Simulation summary

formula	space group	system	functional	remark	surface energy [J/m^2]	observed
wurtzite indium antimonide(10-10)	P6_3mc	3.9 Å thin film	SevenNet-l3i5+D3(BJ) (machine-learned potential)	-	0.42	-
trigonal Zn3SSe2(11-20)	P3m1	6.0 Å thin film	PET-OMAD-S (machine-learned potential)	-	0.45	-
FeB-type titanium monosilicide(100)	Pnma	9.7 Å thin film	DFT-PBE	doubtful: it includes the strain energy of another functional's geometry	2.37	-
Hf2W2N5	C2/m	(010) surface, 8.5 Å film	DFT-PBEsol	-	1.47	-
tetragonal Nb3B2(100)	P4/mbm	6.2 Å thin film	MACE-MPA-0 (machine-learned potential)	-	2.65	-
rutile iridium oxide(001)	-	7.9 Å thin film	DFT-PBE	doubtful: it includes the strain energy of another functional's geometry	2.53	-
orthorhombic VRuO4(100)	Cmmm	9.8 Å thin film	optB88-vdW	doubtful: it includes the strain energy of another functional's geometry	1.30	-
rhombohedral Al2In3PAs4(11-20)	R3m	8.4 Å thin film	DFT-PBE	-	0.47	-
rhombohedral aluminum sulfide (Al2S3)	R-3c	(10-10) facet, 5.2 Å thin film	DFT-r2SCAN	-	0.28	-
orthorhombic silica (SiO2)	Pna2_1	(100) facet, 10.3 Å thin film	PET-OMat-S (machine-learned potential)	-	1.93	SiO2 (amorphous): mean surface energy 0.26 J/m² (296 K, total surface energy (enthalpy), heat of solution)
monoclinic PtCoGeSi(100)	P2_1	8.9 Å thin film	DFT-PBE	-	0.59	-
orthorhombic Pb3SSe2(010)	Immm	12.1 Å thin film	SevenNet-0 (machine-learned potential)	-	0.12	-
Ga2AlPAs2	P3m1	(11-20) surface, 4.0 Å film	DFT-PBE	-	0.51	-
orthorhombic NiGe	Pnma	(010) surface, 5.1 Å film	DFT-PBE	-	1.36	-
trigonal ZnHgSSe(11-20)	P3m1	6.0 Å thin film	DFT-PBEsol	-	0.22	-
cubic Sn2Ir(111)	Fm-3m	11.0 Å thin film	DFT-r2SCAN	doubtful: it includes the strain energy of another functional's geometry	0.84	-
rhombohedral ScRbO2(11-20)	R-3m	6.4 Å thin film	DFT (LDA)	-	0.98	-
Sc2AlN3	Immm	(001) surface, 18.5 Å film	DFT-PBEsol	doubtful: it includes the strain energy of another functional's geometry	2.80	-
CdSn2O3	C2/m	(100) surface, 9.1 Å film	vdW-DF-C09	doubtful: it includes the strain energy of another functional's geometry	0.73	-
rhombohedral Al4C2Si(11-20)	R-3m	5.3 Å thin film	DFT-r2SCAN	doubtful: it includes the strain energy of another functional's geometry	1.34	-
GdY5	Amm2	(010) surface, 3.6 Å film	DFT-PBEsol	-	1.16	-
α-lanthanum sulfide(010)	-	6.1 Å thin film	revPBE+D3	doubtful: it includes the strain energy of another functional's geometry	1.07	-
trigonal TaCr3CN3(11-20)	P3m1	4.1 Å thin film	MACE-MPA-0 (machine-learned potential)	-	1.96	-
monoclinic Al7Co(110)	P2/m	12.1 Å thin film	DFT (LDA)	doubtful: it includes the strain energy of another functional's geometry	0.91	-
hexagonal ordered TiSe0.5S0.5(11-20)	P-6m2	11.5 Å thin film	vdW-DF-cx	doubtful: it includes the strain energy of another functional's geometry	1.47	-
rock-salt magnesium oxide(110)	-	9.0 Å thin film	PW91	doubtful: it includes the strain energy of another functional's geometry	2.14	MgO (Fm-3m): mean surface energy 1 J/m² (298 K, in vacuum or inert gas)
trigonal LuLa3O6(11-20)	P3m1	7.7 Å thin film	DFT-PBE	-	0.87	-
WSiC2	P63mc	(11-20) surface, 6.2 Å film	DFT-PBEsol	doubtful: it includes the strain energy of another functional's geometry	2.27	-
hexagonal ZnAu(11-20)	P6_3/mmc	8.1 Å thin film	SevenNet-l3i5 (machine-learned potential)	-	0.58	-
M'-yttrium tantalate(010)	P2/c	5.4 Å thin film	SevenNet-l3i5 (machine-learned potential)	-	0.54	-
tetragonal AlNi2Hf2(100)	P4/mbm	10.5 Å thin film	DFT (LDA)	doubtful: it includes the strain energy of another functional's geometry	2.73	-
MgCdZnTe3	P3m1	(11-20) surface, 4.5 Å film	PBE+D3	doubtful: it includes the strain energy of another functional's geometry	0.33	-